First-principles data

r²SCAN gives a Bi substitutional on Sb (BiSb) in hexagonal ordered MnAs0.5Sb0.5 [#187] (with 25% bismuth) a density of states within about 0.4 eV of the Fermi level of 0.461 states/eV per atom, a spin polarisation near the Fermi level of -0.28 %, a net spin moment of the cell of 25.77 μB and a largest spin moment on one atom of 3.396 μB. WC gives a (001)-oriented slab of NbTa10 (approximately 7 Å thick, {510} in cubic notation, with tungsten replacing the outermost tantalum) a density of states within about 0.2 eV of the Fermi level of 0.989 states/eV per atom. PBEsol gives orthorhombic Sn3PdInNi6Sb [#25] a longitudinal speed of sound in a polycrystal of 4.574 km/s, a transverse speed of sound in a polycrystal of 2.080 km/s and an elastic Debye temperature of 275.4 K. optB88-vdW predicts that orthorhombic IrCoLa [#74] has a density of states within about 0.4 eV of the Fermi level of 1.184 states/eV per atom. PBEsol predicts that cubic Sn4Co3Fe [#229] has a density of 9.808 g/cm³, a mean distance to the nearest neighbour of 2.689 Å, a lattice constant a of 6.211 Å, a mean distance from Co to its 8 nearest neighbours of 2.689 Å and a mean distance from Fe to its 8 nearest neighbours of 2.689 Å. SCAN+rVV10 predicts that a neutral Mg vacancy in Mg2Ag5Cu [Pbam] (32-atom cell) has a density of states within about 0.4 eV of the Fermi level of 0.283 states/eV per atom. PBEsol gives HfIrCuAl [F-43m] a lowest optical phonon at the zone centre (negative if imaginary) of 99.96 cm⁻¹. LDA gives a free-standing 2D crystal of monoclinic CrAgP2S6 [#13] (2-layer slab) (remark: not the ground state) a magnetic moment of 0.30 μB per atom. PET-OMat-S+D3(BJ) (machine-learned potential) gives the monoclinic BiCuSrSe3(010) surface [#11] (6.1 Å thick layer) a surface energy of 0.79 J/m². vdW-DF2 predicts that Fe substituting for Cu in ScCoCuSn [F-43m] (1 in 8) has a density of states within about 0.4 eV of the Fermi level of 0.807 states/eV per atom. r²SCAN predicts that trigonal Cu2Ni2Co [#164] has a lattice constant a of 2.478 Å, a lattice constant c of 10.25 Å, a density of 9.246 g/cm³, a mean distance to the nearest neighbour of 2.465 Å and a shortest distance between two atoms of 2.456 Å. WC gives the tetragonal RuV8(101) surface [#139] (8.4 Å thick layer) a calculated band gap of 0.00 eV. PET-OMat-S (machine-learned potential) gives orthorhombic La2Mg [#69] a volume of 33.3 Å³ per atom. HISS predicts that cubic Fe4ZnMnO8 [#216] has a largest spin moment on one atom of 4.111 μB. PBEsol predicts that a neutral vanadium monovacancy (v_V) (site 2 of 5) in monoclinic IrV11 [#12] (24-atom host supercell, V-rich regime) (remark: doubtful: it relaxed to a cell whose proportions differ from the given one's by over 8%) has a formation energy of 3.06 eV. HSE12 gives the trigonal HfZnN2(11-20) surface [#156] (4.8 Å thick layer) a calculated smallest direct gap of 3.255 eV. HSE06 predicts that a neutral Sn antisite on the S site (SnS) (next to 3 Sn) in a sheet of Sn2HfS3Se3 (27-atom supercell) (remark: doubtful) has an ionization energy of 5.86 eV. r²SCAN gives the tetragonal NiPt4Fe4(110) surface [#139] (11.4 Å thick layer) a magnetic moment of 1.66 μB per atom. HSE06 gives hexagonal ordered Zr0.5Ti0.5As [#186] a density of states within about 0.2 eV of the Fermi level of 0.299 states/eV per atom. r2SCAN+D3(BJ)-ATM predicts that P substituting for Se in a sheet of MoSSe (1 in 12) has a calculated widest gap near the Fermi level of 1.092 eV and a calculated gap between filled and empty levels of 0.352 eV. r²SCAN predicts that the (100) surface of LuCuAs2 [P4/nmm] (3.8 Å film) (remark: doubtful) has a work function of 4.39 eV. PBEsol predicts that a neutral Al antisite on the Ir site (AlIr) in tetragonal Al3RhIr2 [#123] (24-atom supercell) has a density of states within about 0.4 eV of the Fermi level of 0.346 states/eV per atom. PET-OMAD-S (machine-learned potential) gives a neutral Te monovacancy (VTe) in triclinic BiLa6Sb3Te2 [#2] (36-site supercell, all Δμ = 0 relative to the elemental phases) a formation energy of 3.04 eV. PBEsol gives a neutral Al monovacancy (VAl) in tetragonal BiAl2Pd9 [#123] (48-atom supercell) a density of states within about 0.4 eV of the Fermi level of 0.633 states/eV per atom. r²SCAN predicts that triclinic GaAlAg2STe3 [#1] has a calculated band gap of 1.27 eV. r²SCAN gives the monoclinic HgBa2AsSb(010) surface [#11] (4.7 Å thick layer) an ionization energy of 3.80 eV. LDA gives the tetragonal Zn4Pd2Y(100) surface [#136] (7.3 Å thick layer) a work function of 4.39 eV. PBEsol gives the (110) surface of Ta2WMo [P4/mmm] (6.8 Å film) a surface energy of 3.17 J/m². HSE06 gives BaRh3Ge2 [P6/mmm] an elastic constant C44 of 78.80 GPa, a Poisson's ratio (Hill average) of 0.268, a longitudinal speed of sound in a polycrystal of 5.157 km/s, a transverse speed of sound in a polycrystal of 2.904 km/s and an elastic Debye temperature of 366.4 K. optPBE-vdW predicts that the orthorhombic BiPbFr(010) surface [#44] (10.8 Å thick layer) has an ionization energy of 3.48 eV. r²SCAN gives a (100)-oriented slab of VLaO3 (approximately 8 Å thick, with S on the outermost O sites) an ionization energy of 5.62 eV. HSE06 gives Ga5PAs3Sb [Cm] a calculated widest gap near the Fermi level of 1.169 eV and a calculated gap between filled and empty levels of 1.169 eV.